{"formula": "beta-Si3N4", "sg": "P63/m", "case": "P on Si's site next to interstitial O, net spin 0 μB at charge +1 and 1 μB at charge 0, in a metastable form at charge 0", "xc": "DD-r²SCAN", "remark": "the pair isn't bound at some charges", "transition level ε(1+/0) measured from the VBM [eV]": 4.60, "transition level ε(1+/0) measured down from the CBM [eV]": 2.35}
{"formula": "ordered Hf₀.₅Zr₀.₅O₂", "sg": "P2₁", "case": "Au interstitial defect (Auᵢ), ordered alloy", "xc": "r²SCAN with HSE06 band edges", "remark": "a lower state may be missing; spin-orbit coupling matters here, and is left out; less sure for a partly filled d or f shell; the carriers may be the host's own; the host's gap may be too narrow", "transition level ε(3+/1+) measured from the VBM [eV]": 1.67, "transition level ε(3+/1+) measured down from the CBM [eV]": 4.04, "transition level ε(1+/1-) measured from the VBM [eV]": 3.27, "transition level ε(1+/1-) measured down from the CBM [eV]": 2.44}
{"formula": "an extra Ni atom in hydrogenated amorphous silicon carbonitride (SiCN:H) with 21% H", "case": "mean over cells' lowest sites", "xc": "DFT-r2SCAN", "remark": "not checked against measurements; the glass is a bond-switching model; the guest binds to a flaw of the glass in some cells; charge or spin leaves the guest in some cells; inside a band", "transition level ε(3+/2+) measured from the VBM [eV]": -0.29}
{"formula": "freestanding 1T-ZrS₂ monolayer with one Pt adatom", "xc": "dielectric-dependent range-separated hybrid r²SCAN", "remark": "one charge is never the lowest in HSE06 (negative U); such values missed their lab check", "transition level ε(1+/0) measured from the VBM [eV]": 0.75, "transition level ε(1+/0) measured down from the CBM [eV]": 2.11, "(+1/0) transition level referenced to vacuum [eV]": -6.76}
{"formula": "interstitial Rh in amorphous GeO₂", "case": "mean of per-cell minimum-energy sites", "xc": "DD-PBE0 on r²SCAN geometries", "remark": "not checked against measurements; a learned potential made the glass; this method may prefer other sites", "transition level ε(2+/1+) measured from the VBM [eV]": 3.78, "transition level ε(1+/0) measured from the VBM [eV]": 5.10}
{"formula": "rutile GeO₂", "case": "Cd on the Ge site (Cd_{Ge})", "xc": "r²SCAN with HSE06 band edges + a polaron self-interaction correction", "remark": "may be too deep; the host's gap may be too narrow", "transition level ε(1-/2-) measured from the VBM [eV]": 1.96, "transition level ε(1-/2-) measured down from the CBM [eV]": 1.79}
{"formula": "ordered AlSb₀.₁₂₅As₀.₈₇₅", "sg": "F4̄3m", "case": "W on the Al site (W_{Al}), ordered alloy, 16e site, first shell of 3 As and 1 Sb atoms, mean neighbour distance 2.49 Å", "xc": "DD-RSH-CAM", "remark": "spin-orbit coupling matters here, and is left out; less sure for a partly filled d or f shell", "transition level ε(1+/0) measured from the VBM [eV]": 1.18, "transition level ε(1+/0) measured down from the CBM [eV]": 0.60}
{"formula": "substitutional chlorine pair on neighboring S sites in opposite sublayers of substrate-free monolayer WS₂ (2H phase)", "xc": "dielectric-dependent range-separated hybrid r²SCAN", "remark": "such values missed their lab check", "transition level ε(0/1-) measured from the VBM [eV]": 2.39, "transition level ε(0/1-) measured down from the CBM [eV]": 0.54, "(0/-1) transition level referenced to vacuum [eV]": -4.04}